With r2SCAN, we obtain for Pd₂PtTiGe₂ [P2/m] a density of electronic states g(E) within roughly 0.4 eV on either side of the Fermi level of 0.626 states/eV per atom. Calculations on SnSi₂CGe₂ [P3m1] (-3% strain along the [0001] axis, no transverse cell relaxation) with r2SCAN (remark: doubtful) yield a density of electronic states g(E) within roughly 0.4 eV on either side of the Fermi level of 0.083 states/eV per atom. Calculations on Ti₃ZrSi₈ [C222] (under biaxial strain of +0.5% in the (001) plane) with RPBE yield a density of electronic states g(E) within roughly 0.4 eV on either side of the Fermi level of 0.361 states/eV per atom. With PBE+D3(BJ), we obtain for Ti2Pt2SSe7 [P3m1] a density of electronic states g(E) within roughly 0.4 eV on either side of the Fermi level of 0.328 states/eV per atom. Calculations on PtBaP [P2₁3] (ε_[111] = +1.5%, uniaxial) with PBEsol yield a density of electronic states g(E) within roughly 0.4 eV on either side of the Fermi level of 0.406 states/eV per atom, an energy difference ΔE with respect to the unstrained lattice of 1.619 meV/atom and a stress along the uniaxial loading direction (positive for tension) of 1.563 GPa. With PBEsol, we obtain for Ir₃WO₈ [C2/m] a density of electronic states g(E) within roughly 0.4 eV on either side of the Fermi level of 0.416 states/eV per atom. Calculations on SnW2MoS8 [P3m1] (-2% uniaxial strain along [11-20]) with PBE+D3(BJ) yield a density of electronic states g(E) within roughly 0.4 eV on either side of the Fermi level of 0.089 states/eV per atom, an energy difference ΔE with respect to the unstrained lattice of 4.657 meV/atom and a stress along the uniaxial loading direction (positive for tension) of -3.938 GPa. Calculations on Si₁₁C [Cm] (applied [010]–[001] shear of +4.5%) with WC yield a density of electronic states g(E) within roughly 0.4 eV on either side of the Fermi level of 0.087 states/eV per atom. Calculations on MnCrB₄ [Pmmm] with r2SCAN (remark: not the ground state) yield a density of electronic states g(E) within roughly 0.4 eV on either side of the Fermi level of 0.345 states/eV per atom, a spin polarisation in the vicinity of the Fermi level of 10.06 % and a largest local magnetic moment (spin contribution) of 2.123 μ_B. With PBEsol, we obtain for HfGe2WO8 [Cmm2] a density of electronic states g(E) within roughly 0.4 eV on either side of the Fermi level of 0.232 states/eV per atom. With rev-vdW-DF2, we obtain for ω-tungsten diboride (under biaxial strain of -1.6% in the (10-10) plane) a density of electronic states g(E) within roughly 0.4 eV on either side of the Fermi level of 0.260 states/eV per atom. Calculations on CoNi3Si8 [Pmmm] (at 5 GPa) with LDA (remark: doubtful) yield a density of electronic states g(E) within roughly 0.4 eV on either side of the Fermi level of 0.165 states/eV per atom. Calculations on La2Zn17 [R-3m] (+2.25% uniaxial strain along [1-100], other dimensions held) with PBE yield a density of electronic states g(E) within roughly 0.4 eV on either side of the Fermi level of 0.283 states/eV per atom, an energy difference ΔE with respect to the unstrained lattice of 3.156 meV/atom and a stress along the uniaxial loading direction (positive for tension) of 2.980 GPa. Calculations on HfTi4Se10 [P-3m1] (-2.4% biaxial strain in the (0001) plane) with optB88-vdW yield a density of electronic states g(E) within roughly 0.4 eV on either side of the Fermi level of 0.279 states/eV per atom, an energy difference ΔE with respect to the unstrained lattice of 11.45 meV/atom and an average in-plane stress (tensile positive) of -3.366 GPa. With r²SCAN+D4, we obtain for As₂AlB₃N₆ [P3m1] (under 2 GPa pressure) a density of electronic states g(E) within roughly 0.4 eV on either side of the Fermi level of 0.176 states/eV per atom. With LAK, we obtain for TiWO₄ [Pmn2₁] (under 2 GPa pressure) a density of electronic states g(E) within roughly 0.4 eV on either side of the Fermi level of 0.418 states/eV per atom. With PBEsol, we obtain for CrNbTiN₃ [P-3m1] (P-3m1 configuration, 33% heteroatomic pairs) a density of electronic states g(E) within roughly 0.4 eV on either side of the Fermi level of 0.462 states/eV per atom, a spin polarisation in the vicinity of the Fermi level of -1.82 %, a largest local magnetic moment (spin contribution) of 2.051 μ_B and a total energy with respect to the P3m1-ordered phase of 1.807 meV/atom. With LDA, we obtain for Ta3Nb3C2As4 [P-3m1] a density of electronic states g(E) within roughly 0.4 eV on either side of the Fermi level of 0.704 states/eV per atom. With revTPSS, we obtain for Al₂TaTi₅C₄ [P3m1] (under biaxial strain of +2.4% in the (0001) plane) a density of electronic states g(E) within roughly 0.4 eV on either side of the Fermi level of 0.316 states/eV per atom. With r2SCAN, we obtain for Fe₃Mn₃HfSiGe₅ [P2] (+1.6% biaxial strain in (100), no Poisson relaxation) a density of electronic states g(E) within roughly 0.4 eV on either side of the Fermi level of 0.487 states/eV per atom, a spin polarisation in the vicinity of the Fermi level of 6.42 % and a largest local magnetic moment (spin contribution) of 2.862 μ_B. Calculations on W₃NbS₈ [P-6m2] with PBE (remark: doubtful) yield a density of electronic states g(E) within roughly 0.4 eV on either side of the Fermi level of 0.186 states/eV per atom. Calculations on ZrNb₃O₈ [I-42m] (under biaxial strain of -0.75% in the (110) plane) with PBE (remark: doubtful) yield a density of electronic states g(E) within roughly 0.4 eV on either side of the Fermi level of 0.725 states/eV per atom. Calculations on Co₃La₇ [P6₃mc] with PBE yield a density of electronic states g(E) within roughly 0.4 eV on either side of the Fermi level of 1.148 states/eV per atom. With r²SCAN+rVV10, we obtain for Hf2ZrCN2 [C2] (Imm2 order) a density of electronic states g(E) within roughly 0.4 eV on either side of the Fermi level of 0.238 states/eV per atom. With LDA, we obtain for Pd₂Se₃S [P2₁] (ε_[010] = +1%, uniaxial) (remark: doubtful) a density of electronic states g(E) within roughly 0.4 eV on either side of the Fermi level of 0.274 states/eV per atom. With WC, we obtain for V₃S₄ (trivanadium tetrasulfide) [P6₃/m] (ε_[11-20] = +0.8%, uniaxial) a density of electronic states g(E) within roughly 0.4 eV on either side of the Fermi level of 0.575 states/eV per atom. With r2SCAN, we obtain for Al₂ZnPdBe₂ [Pm] a density of electronic states g(E) within roughly 0.4 eV on either side of the Fermi level of 0.294 states/eV per atom. With LDA, we obtain for RuCo2NiSi8 [Cm] a density of electronic states g(E) within roughly 0.4 eV on either side of the Fermi level of 0.358 states/eV per atom. Calculations on NiCo₅HfGe₆ [Cmm2] with r²SCAN+rVV10 (remark: doubtful: the run may have ended in a false, metastable or unconverged electronic or spin state) yield a density of electronic states g(E) within roughly 0.4 eV on either side of the Fermi level of 0.648 states/eV per atom, a spin polarisation in the vicinity of the Fermi level of -13.47 % and a largest local magnetic moment (spin contribution) of 1.327 μ_B. With LDA, we obtain for AlB₅P₆ [Amm2] a density of electronic states g(E) within roughly 0.4 eV on either side of the Fermi level of 0.068 states/eV per atom. Calculations on RhRu₅ [Pmm2] with LDA yield a density of electronic states g(E) within roughly 0.4 eV on either side of the Fermi level of 0.910 states/eV per atom. With PBE, we obtain for CrW₃O₁₂ [P4/mmm] (with the lattice vectors of W₃MoO₁₂) (remark: doubtful) a density of electronic states g(E) within roughly 0.4 eV on either side of the Fermi level of 0.322 states/eV per atom.